At the r2SCAN level, an O atom (bonded to 4 In at 2.10 to 2.31 Å) in amorphous oxide of In and Ga in the atomic ratio 2:1 (quenched, defect-free, sample ID 5) (remark: such values missed their lab check; a learned potential made the glass; the sign means little, as η is near 1) shows an electric quadrupole coupling constant C_Q of the O-17 nucleus of -2.32 MHz and a ηQ of 0.99.
According to r2SCAN, an O atom (bonded to 1 In, 2 Ga and 1 Zn; 3.77 Å from the defect) at an O vacancy (charge +2; the missing O was bonded to 4 Zn; nearest metals Zn at 1.9 Å, Zn at 2.0 Å, Zn at 2.2 Å, Zn at 2.5 Å and Zn at 3.4 Å) in amorphous InGaZnO_x (In/Ga/Zn molar ratio 1/1/4) (remark: such values missed their lab check; a learned potential made the glass; includes a lasting rearrangement of the glass) has an electric quadrupole coupling constant C_Q of the O-17 nucleus of 4.07 MHz and a ηQ of 0.55.